Simulation summary

La6RhCo2 in P-31m, (11-20) surface, 10.4 Å film by DFT-HSE06 → electronic density of states near the Fermi level (within about 0.2 eV) 0.739 states/eV per atom
Pt5Au in P4/mmm, (110) surface, 9.9 Å film by LDA (VWN) (remark: doubtful) → electronic density of states near the Fermi level (within about 0.2 eV) 1.546 states/eV per atom
(0 1 0)-oriented monoclinic Ag2 Ca3 Ge4 surface in C2/m, #12, 4.4 Å film by DFT (LDA) → electronic density of states near the Fermi level (within about 0.2 eV) 0.568 states/eV per atom
(1 1 0)-oriented cubic Ga1 Yb1 surface in Pm-3m, #221, 7.5 Å film by MS-PBEl → electronic density of states near the Fermi level (within about 0.2 eV) 0.633 states/eV per atom